Computed values

formula	space group	system	theory	result
CoNiAlSi2	P2/c, No. 13	superlattice with 2/2 periodicity	HSE06	DOS within ~0.4 eV of E_F 0.153 states/eV per atom
LaAg2AlIn	P4/mmm, No. 123	superlattice with 2/2 periodicity	r2SCAN	mean atomic volume 23.1 Å³ per atom
ZrNi2SiGe	I4mm, No. 107	superlattice with 1/1 periodicity	PBEsol	calculated bandgap 0.00 eV
Ba4PbP	P4/mmm	-	HSE06	DOS within ~0.4 eV of E_F 0.432 states/eV per atom; Hill-averaged shear modulus G_H 11.66 GPa; Young's modulus (Voigt–Reuss–Hill average) 30.20 GPa; elastic tensor component C11 40.42 GPa; elastic tensor component C12 22.86 GPa; elastic tensor component C13 9.97 GPa